We ran optB88-vdW//rev-vdW-DF2 on CCHCH(O)CHCCC on Ru(10-11) (remark: the same calculation in rev-vdW-DF2 missed its lab check) and found that its ΔEf (vs. CH4(g), H2O(g), H2(g)) is 7.09 eV.

When the reaction Si-O + HF → Si-F + H-O of one molecule with one Si-O bond in SiO2 in the amorphous state (at one 1.62 Å bond picked for a low transition state, with the attacked Si bonded to 4 O, and the leaving O to 2 Si at an angle of 128° to the bond) is calculated with r²SCAN on r²SCAN+rVV10 geometries (remark: the same calculation in r2SCAN+rVV10 missed its lab check on reaction energies; a learned potential made the glass), the reaction energy relative to the gas-phase molecule and the pristine glass (negative = exothermic) is -0.16 eV.